{"formula": "electron-induced ion-pair dissociation of gaseous GaH3(AsH3) into AsH3⁺ and GaH3⁻", "xc": "CCSD(T)//ωB97X-D3(BJ)", "remark": "not checked against measurements", "reaction threshold energy from thermochemistry at 0 K [eV]": 9.75}
{"formula": "dissociative ionization of gaseous Cu(CO) to Cu + CO⁺ + 2 e⁻ by electron impact", "xc": "PBE0-D3(BJ)//ωB97X-D3(BJ)", "remark": "not checked against measurements", "reaction threshold energy from thermochemistry at 0 K [eV]": 14.52}